- silicon (Si), substitutional Ni impurity, net spin moment: 1 μB for charge -1, 2 μB for charge -2: HISS (remark: the spin is unsure; this method missed its lab check) transition level above valence band (-1/-2) 1.12 eV, transition level below conduction band (-1/-2) 0.30 eV [experiment: Si (Fd-3m): defect level above the valence band = 0.76 eV (for Ni, acceptor, second of two levels), defect level below the conduction band = 0.07 eV (single crystal, for Ni, double acceptor, substitutional, DLTS)]
- gas-phase electron-impact dissociative ionization ZrCl2(OH)2 + e⁻ → Cl⁺ + ZrCl(OH)2 + 2e⁻: PBE0-D3(BJ)//ωB97X-D3(BJ) (remark: not checked against measurements) thermochemical threshold energy at 0 K 17.99 eV
- InGaZnO4 (amorphous, OH coverage 6.9 nm⁻²), reaction O-H* + SiCl4 → O-SiCl3* + HCl (first ligand exchange), cell area 1.16 nm²: r2SCAN+rVV10 (remark: one patch of a glass that a learned potential made; charges from the smooth valence density) Bader charge of the reacting O atom at the transition state -1.48 e, Bader charge of the reacting H atom at the transition state 0.68 e, Bader charge of the reacting Si atom at the transition state 2.94 e, Bader charge of the reacting Cl atom at the transition state -0.70 e
- OH adlayer on the Ir(111) surface, supercell area of 1.03 nm²: optB88-vdW//rev-vdW-DF2 mean formation energy per adsorbate (1.0 per nm², against H2O(g) and H2(g)) 0.18 eV, mean formation energy per adsorbate (15.5 per nm², against H2O(g) and H2(g)) -0.10 eV
- post-reaction complex of the ligand exchange HfF4 + AlH(CH3)2 → HfHF3 + Al(CH3)2F in the gas phase, S = 0: PW6B95-D3(BJ)//ωB97X-D3(BJ) (remark: not checked against measurements) enthalpy at 298 K relative to the separated reactants -127.8 kJ/mol
- one Al dopant at a first-layer W lattice site of the W(110) slab: r2SCAN+rVV10 on rescaled rev-vdW-DF2 geometries (remark: the same calculation in rev-vdW-DF2 missed its lab check on pure metals) substitution energy (Al taken from solid Al, W returned to solid W) -1.10 eV, segregation energy (from the like site 4.4 Å deep, negative if this site is favored) -1.16 eV
- the gas-phase silylation RuCl4 + SiH4 → Ru(SiH3)Cl3 + HCl: PW6B95-D3(BJ)//ωB97X-D3(BJ) (remark: not checked against measurements; a ground state's spin is unsure; a species has a lower, rearranged form) reaction enthalpy at 298 K -40.7 kJ/mol
- formation of Co(CH2CHCH2)(SiH2Cl)Cl(CO)2 from Co(CH2CHCH2)(CO)2 and SiH2Cl2 by gas-phase oxidative addition: PW6B95-D3(BJ)//ωB97X-D3(BJ) (remark: the same calculation in ωB97M-V missed its lab check on activation energies) activation enthalpy at 298 K (from separated reactants, singlet path) 51.5 kJ/mol
- a-In-Ga-Zn-O (In:Ga:Zn = 3:1:1) containing an H_i defect, averaged over 10 sites surrounded by 2 In: HSE06 hybrid DFT (remark: a learned potential made the glass; not checked against measurements; in r2SCAN it would probably ionise first at some sites) lowest single-hop barrier (charge -1, H moves among the metals) 0.65 eV
- Rh/TaN/Rh trilayer of fcc Rh(111) and Ta-terminated rock-salt TaN(111), 3 atomic planes thick, stack listed bottom to top, 4:3:4 surface unit cells, maximum strain 0.1%, twist between close-packed rows of successive crystals 30° then 30°, leads twinned: PBEsol + Landauer transport (remark: the same calculation in r2SCAN missed its lab check on sharp joins of pure metals; an idealized interface) specific resistance 0.998 fΩ m², mean electron reflection probability 68.8 %, Landauer conductance per area 0.6890 ×10¹⁵ S/m²
- Al2NiSc (space group Cmcm): RPBE (remark: not checked against measurements) product ρλ of resistivity and mean free path (constant mean free path, along a) 11.9 ×10⁻¹⁶ Ω m², product ρλ of resistivity and mean free path (constant mean free path, along b) 17.0 ×10⁻¹⁶ Ω m², product ρλ of resistivity and mean free path (constant mean free path, along c) 24.4 ×10⁻¹⁶ Ω m², product ρλ of resistivity and mean free path (constant mean free path, averaged over directions) 16.3 ×10⁻¹⁶ Ω m²
- amorphous phase of In-Ga-Zn-O with 2:1:1 cation stoichiometry, O atom (bonded to 2 In, 1 Ga and 1 Zn at 1.89 to 2.49 Å), defect-free, melt-quenched sample 7: LAK on r2SCAN geometries (remark: such values missed their lab check; a learned potential made the glass) quadrupole coupling C_Q of ¹⁷O 4.70 MHz
- rhodium silicide (RhSi) (space group P2_13), free-standing [110] nanowire (d = 1.16 nm), 54-atom Rh27Si27 repeat unit: RPBE on rescaled r2SCAN geometries (remark: this method missed its lab check on elements' work functions) work function 4.60 eV
- the reaction CH3CHCH* → CH3CCH* + H* on Ru(10-15): harmonic transition-state theory on optB88-vdW//rev-vdW-DF2 (remark: the same calculation in rev-vdW-DF2 missed its lab check on barriers) log10 of the forward rate constant in s⁻¹ (200 °C) 12.0, log10 of the forward rate constant in s⁻¹ (300 °C) 12.2, log10 of the forward rate constant in s⁻¹ (400 °C) 12.4, log10 of the backward rate constant in s⁻¹ (300 °C, per site at unit coverages) 5.0
- a-In-Ga-Zn-O (In:Ga:Zn = 5:1:6) containing an H_i defect, 162-atom model no. 6: HSE06 hybrid DFT (remark: a learned potential made the glass; the activation energy is too high, to judge by measurements) long-range migration barrier from the deepest site (charge +1) 1.22 eV
- α-quartz SiO2 (space group P3221), N on O's site next to P on Si's site, charge +1, spin 1/2, about C1 symmetry, nucleus: O with 2 Si at 1.60 to 1.62 Å, 2.69 Å from the atom with the most spin: HSE06 hybrid DFT net p spin on the atom (in its PAW sphere) 0.033 electrons
- cobalt triphosphide skutterudite: RPBE//rev-vdW-DF2 (remark: not checked against measurements) harmonic free energy of formation at 200 °C (from solid Co and black phosphorus) -0.459 eV/atom, harmonic free energy of formation at 300 °C (from solid Co and black phosphorus) -0.452 eV/atom, harmonic free energy of formation at 400 °C (from solid Co and black phosphorus) -0.444 eV/atom
- intermediate in the aqueous cleavage of the Si-O bond of Si(C(CH3)3)(OH)2-OSiH3 (a cluster model of a low-k film or a silane's monolayer) by OH⁻, 3 further explicit waters, etchant at 1 mol/L, associative path; at this point: adduct: B3LYP-D4/C-PCM Si-O distance (bond to the leaving group) 1.782 Å
- wet chemical oxidation of the In-As bond in InAs (cluster model In(OH)2(H2O)-AsH2) by aqueous H2O2, stepwise oxidative pathway, 1 M etchant, 3 added explicit waters: LC-ωPBE-D3(BJ)/SMD//B3LYP-D4 (remark: this method missed its lab check; includes the metal's uptake of water; the metal may hold too few waters) Gibbs energy of the reactant complex relative to the separated reactants (25 °C) -10.7 kJ/mol, Gibbs energy of the first transition state relative to the separated reactants (As-O forms, O-O breaks and 2 H transfers, 25 °C) 132.9 kJ/mol, Gibbs energy of the first intermediate relative to the separated reactants (with the bond whole and no new group other than water on the metal after the oxidant has split, 25 °C) -261.1 kJ/mol, Gibbs energy of the second transition state relative to the separated reactants (2 H transfers, 25 °C) -258.2 kJ/mol, Gibbs energy of the second intermediate relative to the separated reactants (with the bond whole and no new group other than water on the metal after the oxidant has split, 25 °C) -277.0 kJ/mol, Gibbs energy of the third transition state relative to the separated reactants (In-As breaks, 25 °C) -247.9 kJ/mol
- a free-standing (110) film of 5 cation layers cut from monoclinic (P21/c) Hf0.5Zr0.5O2, Hf and Zr in alternate planes, bare: r2SCAN+rVV10 (remark: not checked against measurements; the k-mesh can miss a band edge) ionisation energy (face with the higher vacuum level) 5.70 eV, ionisation energy (face with the lower vacuum level) 5.60 eV, electron affinity (face with the higher vacuum level) 1.87 eV, electron affinity (face with the lower vacuum level) 1.78 eV, computed band gap (counting any surface states) 3.83 eV
- dissociation step *CCHCHCHCC → *CCHCHCHC + *C on the (111) facet of Al3Sc terminated by both Al and Sc: harmonic transition-state theory on RPBE//rev-vdW-DF2 (remark: an adsorbed atom has sunk below the surface) log10 of the backward rate constant in s⁻¹ (300 °C, per site at unit coverages) 3.1
- AlCl3 adsorbed on bare rutile GeO2(110), coverage 0.93 per nm², intact: r2SCAN+rVV10 (remark: not checked against measurements; depends on the slab's thickness) adsorption energy (against half a free Al2Cl6 molecule) -1.98 eV
- H/Ge(110) surface, H-covered everywhere but the reaction site, reaction AsH3(g) → AsH2* + H* (dissociative adsorption) at two bonded surface atoms (bare Ge and bare Ge), 1.36 nm² supercell: RPBE//r2SCAN+rVV10 (remark: r2SCAN+rVV10 missed its lab check on barriers) activation barrier (from the adsorbed state) 0.69 eV, transition-state energy (relative to the separated reactants) 0.71 eV, reverse barrier 1.64 eV
- Mg-substituted wurtzite ZnO (66.7% cation-site substitution), unstressed single-domain crystal, disorder represented by a single Mg32Zn16O48 quasirandom cell: DFT-LDA (remark: not checked against measurements) elastic constant C11 208 GPa, elastic constant C12 119 GPa, elastic constant C13 108 GPa, elastic constant C33 166 GPa, elastic constant C44 50 GPa
- wz-ZnO, ε_biax = -1%, (0001) film, single ferroelectric domain: r2SCAN meta-GGA (remark: not checked against measurements) elastic constant C11 212 GPa, elastic constant C12 133 GPa, elastic constant C13 118 GPa, elastic constant C33 242 GPa, elastic constant C44 36 GPa
- dissociation of adsorbed MoCl4 into adsorbed MoCl3 and Cl on Cl-precovered Mo(110) (8.0 Cl atoms per nm²), supercell area of 1.12 nm²: harmonic transition-state theory on r2SCAN+rVV10//rev-vdW-DF2 (remark: the same calculation in rev-vdW-DF2 missed its lab check on clean surfaces' barriers; the barrier may be far too high, as the path may not begin at the reactant's lowest pose; any barrier to entering the layer is left out; may be too fast, as any rise to the separated fragments isn't counted) log10 of the reaction probability per collision from the gas (300 °C, if the layer doesn't block it) -5.8
- gaseous MgCl(NHtBu), name: (tert-butylamido)chloromagnesium: ωB97M-V without VV10//ωB97X-D3(BJ) (remark: not checked against measurements) mean static electronic polarizability 14.2 Å³
- a-Ta2O5, one H2 molecule: PBE0-D3(BJ) on r2SCAN+rVV10 geometries (remark: not checked against measurements; a learned potential made the glass) solution energy at the lowest site (from the free gas, negative if bound, median over 5 cells) -0.11 eV
- nickel monosilicide (NiSi) (space group Pnma), substitutional W impurity at the Si site: r2SCAN meta-GGA Bader charge of W 0.78 e, magnetic moment of W 0.0 μB, relaxation volume 4.3 Å³, shortest W-Ni distance 2.38 Å, shortest W-Si distance 2.63 Å
- unsupported 3-cation-layer HfO2 (100) slab cleaved from the antipolar Pbca phase, hkl relative to a 10.0 Å × 5.2 Å × 5.0 Å cell, unpassivated: r2SCAN+rVV10 (remark: not checked against measurements; it may have no barrier to the lower form; only metastable) polar displacement of the cations relative to the anions in the film's middle (in-plane magnitude) 0.081 Å, polar displacement of the cations relative to the anions in the film's middle (out-of-plane magnitude) 0.014 Å
- loss of one H atom from adsorbed CH3CHCHC to the surface, forming CH2CHCHC* and H*, on Si-terminated TiSi2 (C54) (111): rev-vdW-DF2 (remark: the surface itself rearranges) C-H distance in the transition state (breaking bond) 1.63 Å, magnitude of the transition state's imaginary frequency (rigid slab) 866 cm-1, net Bader charge on the adsorbate in the transition state -1.94 e, zero-point correction to the forward barrier -0.14 eV
- reaction 2 TiSi(s) + SiH2Cl2(g) → 3/2 TiSi2(s) + 1/2 TiCl4(g) + H2(g): RPBE//rev-vdW-DF2 (remark: this method missed its lab check, putting depositions too far uphill) electronic reaction energy -0.28 eV, reaction free energy with each gas at 1 bar (200 °C) -0.55 eV, reaction free energy with each gas at 1 bar (300 °C) -0.60 eV, reaction free energy with each gas at 1 bar (400 °C) -0.65 eV